Calculated properties

At the HSE06 level, monoclinic Bi2FeAlO6 (C2/m) (remark: doubtful) shows a net spin moment of 0.19 μ_B/atom.
At the r²SCAN+D4 level, LiF (Fm-3m) (-0.8% uniaxial strain along [001]) (remark: doubtful) shows a hole eff. mass (directional harmonic avg.) of 2.492 m_e.